Task: estimate the hybrid DFT (HSE06) result for intermetallic Zr6MnInBi [P-6, #174] (remark: doubtful: it includes the strain energy of another functional's geometry).
Answer: formation energy -0.1 eV per atom

Task: estimate the hybrid DFT (HSE06) result for Ti2GaO (titanium gallium oxide) [P6_3/mmc, #194].
Answer: formation energy -1.5 eV per atom

Task: estimate the TPSS result for CsAlBiH (cesium aluminum bismuth hydride) [P3m1, #156].
Answer: formation energy -0.3 eV per atom

Task: estimate the SCAN+rVV10 result for Ir2Ni4Al2C [P4/mmm].
Answer: formation energy -0.4 eV per atom

Task: estimate the r2SCAN+rVV10 result for hafnium disulfide (HfS2) [P6_3/mmc, #194] (remark: doubtful: it includes the strain energy of another functional's geometry).
Answer: formation energy -1.6 eV per atom

Q: What does DFT (r2SCAN) give for CsKTlGaPb2 [Pm] (2 + 2 superlattice)?
A: The formation energy is -0.2 eV per atom.

Task: estimate the AM05 result for TiAlB4 [P6/mmm] (2 + 2 superlattice).
Answer: formation energy -0.6 eV per atom

Q: What does MACE-MPA-0 (machine-learned potential) give for HfTiW4N2 [P4mm] (1 + 1 superlattice)?
A: The formation energy is -0.8 eV per atom.